## low-density non-crystalline InGaZnO4 (mass density 4.75 g/cm³), Ga atom (bonded to 4 O; 2.70 Å from the defect) at interstitial H (charge -1; as a hydroxyl; nearest metals Ga at 2.3 Å, Zn at 2.5 Å, Ga at 2.7 Å, Ga at 2.8 Å and Zn at 3.0 Å)
LAK on r2SCAN geometries results
remark: such values missed their lab check; a learned potential made the glass; it may ionize in a larger cell; metals trap two of the electrons, and in HSE06 such forms are almost never as stable as charge +1; includes a lasting rearrangement of the glass
quadrupole coupling C_Q of ⁷¹Ga: 18.6 MHz

## Ga2O3 with an amorphous structure, Ga atom (bonded to 5 O at 1.86 to 2.10 Å), non-defective cell, melt-quench realization 4
LAK on r2SCAN geometries results
remark: such values missed their lab check; a learned potential made the glass
quadrupole coupling C_Q of ⁷¹Ga: -20.9 MHz

## amorphous In-Ga-Zn-O (In:Ga:Zn = 1:3:6), Ga atom (bonded to 4 O at 1.82 to 1.88 Å), non-defective cell, melt-quench realization 1
r2SCAN with semicore states results
remark: such values missed their lab check; a learned potential made the glass
quadrupole coupling C_Q of ⁷¹Ga: -12.4 MHz

## amorphous In-Ga-Zn-O (In:Ga:Zn = 1:2:1), Ga atom (bonded to 5 O; 3.67 Å from the defect) at an O vacancy holding two H (charge 0; as two H on metals; the missing O was bonded to 3 In; nearest metals In at 2.1 Å, In at 2.1 Å, In at 2.1 Å, Ga at 3.2 Å and Zn at 3.7 Å)
HSE06 on r2SCAN geometries results
remark: such values missed their lab check; a learned potential made the glass
quadrupole coupling C_Q of ⁷¹Ga: -11.4 MHz